Computed values

Calculations on Cp adsorbed on Ir(111) precovered with 5.8 O per nm² (1.03 nm² cell) with rev-vdW-DF2 yield a shortest C-Ir distance (adsorbate C, surface Ir) of 2.15 Å and a r_max(C–C), adsorbate-internal bonds of 1.49 Å.
Calculations on a Zn atom occupying an Y lattice site (Zn_Y) in rhombohedral yttrium oxyfluoride (#166) with DD-RSH-CAM (remark: this charge state isn't settled) yield a nearest-neighbor Zn-O distance (charge state +3) of 1.94 Å, a displacement of Zn from the lattice site in charge state +3 of 0.69 Å, a nearest-neighbor Zn-O distance (charge state +2) of 2.01 Å, a displacement of Zn from the lattice site in charge state +2 of 0.67 Å, a nearest-neighbor Zn-O distance (charge state +1) of 2.00 Å and a displacement of Zn from the lattice site in charge state +1 of 0.50 Å.
With r2SCAN meta-GGA, we obtain for Ca and Sn co-doped wurtzite GaN (16.7% and 16.7% of cation sites, respectively) (stress-free, one quasi-random Ga32Ca8Sn8N48 cell) (remark: the same calculation in r2SCAN+rVV10 missed its lab check) an ordinary component of the high-frequency dielectric tensor, E ⊥ c of 6.02 and a high-frequency dielectric constant parallel to the c axis of 6.17.
Calculations on the reaction Mo(CO)6 → Mo(CO)5* + CO at a full inhibitor layer of butanoic acid (bound by nPrCOOH + OH* → C4H7O2* + H2O; 3.4 per nm²), less one molecule per cell, on a-SiO₂ with an OH site density of 4.1 sites/nm² (1.45 nm² cell, gas at 10 Pa) with transition-state theory on ωB97M-V//r2SCAN+rVV10 (remark: not checked against measurements; one patch of a glass that a learned potential made; the slab has a lower form; with estimated vibrations) yield a log10 of the rate constant from the adsorbed state in s⁻¹ at 250 °C of -0.3.
Calculations on a surface Si atom (bonded to 4 Ni and Si, and to F of the adsorbate; 0.1 Å above the adsorbate-free surface's top heavy atom; one of 2 alike) beside reacted octafluorocyclobutane (split into C4F6 (with no bond to the surface) and 2 × F (on Si)) on bare, unpassivated NiSi(010) (space group No. 62, Pnma setting, b shortest) (coverage 0.89 per nm²) with r2SCAN ΔSCF on r2SCAN+rVV10 geometries (remark: its lab check passed, but had no case like this; the thin slab distorts; the surface is metastable, as it has a lower form; other products may be lower) yield a binding energy of the Si 2p3/2 photoemission line (zero at the Fermi level, calibrated using one measured line) of 100.04 eV, a XPS chemical shift of Si 2p3/2 from the substrate component of 0.47 eV, an initial-state Si 2p3/2 chemical shift referenced to the substrate signal of 0.18 eV and a screening component of the substrate-referenced silicon 2p3/2 binding-energy shift of 0.29 eV.
With r2SCAN+rVV10, we obtain for a single H₂S molecule on freestanding graphene with a pore formed by removing one six-carbon ring and substituting N for the 6 edge atoms (remark: r2SCAN+rVV10 missed its lab check on the few such cases measured; assumes that the spin changes freely; the molecule can also react with the sheet) a barrier to pass through the sheet from its deepest physisorption well of 1.28 eV.
Calculations on the gas-phase dissociative electron attachment e⁻ + ZnMe2(PH3) → ZnMe(PH3)⁻ (as loosely held pieces) + CH3 with CCSD(T)//ωB97X-D3(BJ) (remark: not checked against measurements) yield a thermochemical threshold Eth(0 K) of 2.29 eV.
With r2SCAN ΔSCF on r2SCAN+rVV10 geometries, we obtain for a Si atom (bonded to N and 3 C) of intact adsorbed SiMe3(NMe2) on pristine Mo(110) (coverage 0.89 per nm²) (remark: not checked against measurements; at best metastable, as a reacted form is lower; the hole is probably overscreened in this small cell) a core-level Si 2p3/2 binding-energy shift (relative to Si bonded to N and 3 C in gaseous SiMe3(NMe2), after adding the adsorbate-free surface's work function) of 0.24 eV and a final-state (screening) part of the Si 2p3/2 shift (relative to Si bonded to N and 3 C in gaseous SiMe3(NMe2), after adding the adsorbate-free surface's work function) of -1.86 eV.
Calculations on rutile TiO2 with 1 Dy for Ti and 1 Ta for Ti in 8 formula units (lowest arrangement found, stress-free, space group Cm, the ideal rutile cell's axes a ≤ b) with PBEsol on r2SCAN+rVV10 geometries (remark: not checked against measurements) yield a ⟨Z*aa⟩ of Ta of 6.91 e, an average Born effective charge of Ta along the b axis of 6.91 e, a mean Born effective charge Z*cc of Ta of 8.49 e, a ⟨Z*aa⟩ of O of -2.84 e, an average Born effective charge of O along the b axis of -2.84 e and a mean Born effective charge Z*cc of O of -3.43 e.
With RPBE//rev-vdW-DF2, we obtain for the surface reaction NH₂_ads → NH_ads + H_ads on single-crystal Cu(111) an Ea from the adsorbed reactant of 1.57 eV.
With r2SCAN + a Boltzmann size-effect model, we obtain for Re2C (P63/mmc) ((10-10) top surface, current along [-12-10], single crystal with fully diffuse surfaces) (remark: not checked against measurements; its bulk resistivity comes from a calculation that missed its lab check) a 295 K resistivity of a square nanowire, 5 nm × 5 nm cross-section of 42.4 uOhm cm, a 295 K resistivity of a square nanowire, 10 nm × 10 nm cross-section of 26.5 uOhm cm and a 295 K resistivity of a square nanowire, 20 nm × 20 nm cross-section of 18.5 uOhm cm.
With DD-RSH-CAM, we obtain for Mo in an interstitial position (Moᵢ) in In₃AlAs₄ (#215) (an ordered alloy) a nearest-neighbor Mo-Al distance (charge state +3) of 2.78 Å and a nearest-neighbor Mo-Al distance (charge state +2) of 2.61 Å.
Calculations on the reaction Si-O + NH3 → Si-NH2 + H-O of one molecule with one Si-O bond in a-MgSiO₃ (at one 1.56 Å bond picked for a low transition state and for a low product, with the attacked Si bonded to 4 O, and the leaving O to 1 Si and 1 Mg at an angle of 135° to the bond) with r2SCAN on r2SCAN+rVV10 geometries (remark: barely checked against measurements; a learned potential made the glass; other bonds change too; probably about 0.2 eV too low, to judge by coupled cluster on molecules; the search is unsure in glasses with a metal; the attacked bond doesn't fully break; a higher saddle may lie on the way) yield an ETS (vs. free gas + empty glass) of 0.54 eV.
Calculations on the reaction [C5H4N]* + MoO2Cl2 → Cl* + [C5H4N]MoO2Cl* at a full inhibitor layer of pyridine (bound by pyridine → C5H4N* + H*; 3.8 per nm²) on clean C54-TiSi₂(001) (1.57 nm² cell) with optB88-vdW//r2SCAN+rVV10 (remark: not checked against measurements; the slab has a lower form) yield a reaction energy with the products still adsorbed, referenced to the separated reactants of -0.29 eV.
Calculations on CH₃C(C)O_ads on ruthenium (101̄5) with RPBE//rev-vdW-DF2 (remark: the same calculation in rev-vdW-DF2 missed its lab check) yield a formation energy w.r.t. CH₄(g) + H₂O(g) + H₂(g) of 3.15 eV.
With GGA-PBEsol, we obtain for Ag interstitial migration in InGaZnO₄ (IGZO) (#10) (with its cations ordered, path: the lowest for long-range travel along one line, charge +1) (remark: a rival form or path lies close; not checked against measurements) a migration volume (positive if pressure raises the barrier) of -4.0 Å3, a strain derivative of the migration barrier for biaxial strain in the (001) plane (tensile positive) of -117 meV/% and a strain coefficient of the migration energy under uniaxial tension along [100] of -82 meV/%.